DFT results

CTaW [No. 164] | HSE | formation energy -0.38 eV/atom
LaBiAl2O6 [R3], Ti substituting for Bi, 1 in 4 | HSE (remark: doubtful) | computed widest gap near the Fermi level 2.938 eV
Al4Co2TaTi [No. 99] | HSE | elastic constant C33 241.2 GPa | elastic constant C44 71.59 GPa | Poisson's ratio (Hill average) 0.241
Ti6In2N [P-3m1], (10-10) surface, 5.1 Å film | r²SCAN | surface energy 1.71 J/m2
Ruddlesden-Popper Ba2O4Zr, Rb dopant on a Ba site, substituted fraction x = 1/10 | BLYP (remark: doubtful: it includes the strain energy of another functional's geometry) | substitution energy 4.04 eV
ordered TiIn0.5Ga0.5 [No. 123], neutral Ti monovacancy, 32-atom supercell, referenced to the pure elements | r2SCAN+D3(BJ)-ATM | formation energy 1.75 eV
Ag4Cu(101) surface [No. 123], t_film = 8.4 Å | vdW-DF3-opt1 | computed band gap 0.00 eV
Al2Ge2O7 [C2/c], (001) surface, 13.7 Å film | DFT-LDA (remark: doubtful: it includes the strain energy of another functional's geometry) | surface energy 1.41 J/m2
WMoGe2Si2 [P4/mmm] | r²SCAN | lattice constant a 3.263 Å | lattice constant c 8.004 Å
Cr3C2 [Cmcm], (110) surface, 5.3 Å film | r²SCAN | surface energy 2.97 J/m2
As4Fe4PSb3 [No. 8] | PET-OMat-S (machine-learned potential) | bulk modulus 115 GPa
TiVO4 [C2/m], (001) surface, 12.3 Å film | GGA-PBEsol | magnetic moment 0.17 μB/atom
AuPd3Sr4Zn4 [No. 6] | PET-OMat-S (machine-learned potential) | formation energy -0.56 eV/atom
Pd4ScSn2Y [No. 166] | r²SCAN | lattice constant a 4.657 Å | lattice constant c 23.61 Å | density 8.953 g/cm³ | mean distance to the nearest neighbour 2.791 Å | shortest distance between two atoms 2.693 Å
Ca8Pd5AuZn2 [Fmm2] | r2SCAN+rVV10 | volume 23.9 Å³/atom
ordered In0.5Al0.5P [No. 8], Se dopant on a P site (site 1 of 6), substituted fraction x = 1/18 | DFT-LDA (remark: doubtful: it includes the strain energy of another functional's geometry) | substitution energy 0.33 eV